K2ZrTaC6 in Fm-3m, no. 225, lattice fixed to that of K2ZrTaO6
functional: MACE-MPA-0 (machine-learned potential)
stiffness matrix element C11: 318.1 GPa
stiffness matrix element C12: 46.73 GPa
stiffness matrix element C44: -2.22 GPa

Zr4Mo3 in I4/mmm
functional: PET-OMat-S (machine-learned potential)
stiffness matrix element C11: 197.6 GPa
stiffness matrix element C12: 79.73 GPa
stiffness matrix element C13: 81.85 GPa
stiffness matrix element C33: 147.5 GPa
stiffness matrix element C44: -201.2 GPa

B5N2PAs2 in R3m
functional: MACE-MPA-0 (machine-learned potential)
stiffness matrix element C11: 54.51 GPa
stiffness matrix element C12: 340.1 GPa
stiffness matrix element C13: 114.4 GPa
stiffness matrix element C33: 483.4 GPa
stiffness matrix element C44: 74.64 GPa

SrCd5Bi4 in P-3m1
functional: SevenNet-l3i5 (machine-learned potential)
stiffness matrix element C11: 38.44 GPa
stiffness matrix element C12: 32.48 GPa
stiffness matrix element C13: 31.17 GPa
stiffness matrix element C33: 53.26 GPa
stiffness matrix element C44: 0.94 GPa

PbInAlF6 in P312, no. 149
functional: PBEsol
remark: doubtful: the cell is unstable against strain in DFT
stiffness matrix element C11: 63.87 GPa
stiffness matrix element C12: 64.54 GPa
stiffness matrix element C13: 19.79 GPa
stiffness matrix element C33: 28.70 GPa
stiffness matrix element C44: 6.89 GPa

V2FeGaN in P4/mmm
functional: r²SCAN
remark: doubtful: the cell is unstable against strain in DFT
stiffness matrix element C11: 298.5 GPa
stiffness matrix element C12: 207.6 GPa
stiffness matrix element C13: 100.9 GPa
stiffness matrix element C33: 339.3 GPa
stiffness matrix element C44: 98.22 GPa

Nb8Cr in I4/mmm, no. 139
functional: PET-OMat-S (machine-learned potential)
stiffness matrix element C11: 235.2 GPa
stiffness matrix element C12: 143.3 GPa
stiffness matrix element C13: 144.6 GPa
stiffness matrix element C33: 239.6 GPa
stiffness matrix element C44: -2.94 GPa

NaFeF6 in R-3, no. 148
functional: PBEsol
remark: doubtful: the cell is unstable against strain in DFT
stiffness matrix element C11: 16.94 GPa
stiffness matrix element C12: 21.21 GPa
stiffness matrix element C13: 15.55 GPa
stiffness matrix element C33: 45.93 GPa
stiffness matrix element C44: 11.04 GPa

LaHf in Pm-3m, no. 221
functional: PBEsol
stiffness matrix element C11: 54.31 GPa
stiffness matrix element C12: 60.13 GPa
stiffness matrix element C44: 39.13 GPa

MnAg2Sn in Fm-3m, no. 225, lattice fixed to that of MnPd2Sn
functional: PET-OMat-S (machine-learned potential)
stiffness matrix element C11: 129.4 GPa
stiffness matrix element C12: 150.4 GPa
stiffness matrix element C44: 64.07 GPa

WPt3 in Pm-3n
functional: r²SCAN
remark: doubtful: the cell is unstable against strain in DFT
stiffness matrix element C11: 555.8 GPa
stiffness matrix element C12: 160.1 GPa
stiffness matrix element C44: -11.42 GPa

PtBr2 in Pa-3, no. 205
functional: PBEsol
remark: doubtful: the cell is unstable against strain in DFT
stiffness matrix element C11: 70.29 GPa
stiffness matrix element C12: 99.31 GPa
stiffness matrix element C44: 9.31 GPa

Mn2CoPtNi2 in P4mm, no. 99
functional: PBEsol
stiffness matrix element C11: 205.0 GPa
stiffness matrix element C12: 183.2 GPa
stiffness matrix element C13: 149.9 GPa
stiffness matrix element C33: 197.2 GPa
stiffness matrix element C44: 118.5 GPa
ν_VRH: 0.353

TaFe6In in P4/mmm
functional: PET-OMat-S (machine-learned potential)
stiffness matrix element C11: 110.2 GPa
stiffness matrix element C12: 149.7 GPa
stiffness matrix element C13: 123.8 GPa
stiffness matrix element C33: 187.9 GPa
stiffness matrix element C44: 44.50 GPa

Ba4N2S in Fd-3m, no. 227
functional: PET-OMAD-S (machine-learned potential)
remark: doubtful: the cell is unstable against strain in DFT
stiffness matrix element C11: 35.78 GPa
stiffness matrix element C12: 41.04 GPa
stiffness matrix element C44: 24.03 GPa

MgCdY6Si4 in P4/mmm
functional: PBEsol
remark: doubtful: the cell is unstable against strain in DFT
stiffness matrix element C11: 38.09 GPa
stiffness matrix element C12: 117.2 GPa
stiffness matrix element C13: 55.06 GPa
stiffness matrix element C33: 84.64 GPa
stiffness matrix element C44: -10.47 GPa